As dangling bond (backed by two Ga and one As) with added NH2 near the interface of Al2O3 on As-terminated GaAs(001), interface 2: GaAs(001)/Al2O3, lower GaAs face, As termination, 1.2 Å into GaAs by HISS (remark: one site in one model; a lower structure may be missing; the passivant also bonds to other atoms; the same calculation in HSE06 missed its lab check) → (0/-1) charge transition level above the VBM of GaAs 1.37 eV, (-1/-2) charge transition level above the VBM of GaAs 1.51 eV
InMe3 adsorbed on GaAs(100)-(2×2), ending in As-S pairs, coverage 0.78 per nm², reacted: split into InC2H6 (on As and S) and CH3 (on As), 1 In-C bond opened by rev-vdW-DF2//r2SCAN+rVV10 (remark: not checked against measurements; other products may be lower) → reactive adsorption energy E_ads vs. gas-phase adsorbate (more negative = stronger binding) -1.68 eV
the reactant complex of the gas-phase ligand exchange GeCl(CH3)3 + Al(CH3)3 → Ge(CH3)4 + Al(CH3)2Cl, singlet by r2SCAN-D4//ωB97X-D3(BJ) (remark: not checked against measurements) → H − H(separated reactants) at 298 K -42.7 kJ mol⁻¹
an O vacancy with added H near the interface of Al2O3 on Al0.25Ga0.75N(0001), 0.8 Å into the amorphous Al2O3 from interface 1, the Ga face, (0001), of Al0.25Ga0.75N against Al2O3 by HSE06 (remark: one site in one model; a nearby site is lower; a lower state of another sort isn't counted; a lower structure may be missing; not checked against measurements) → Eb vs. free H atom (EF = Ev + Eg/2 in Al0.25Ga0.75N, > 0 if bound) 2.91 eV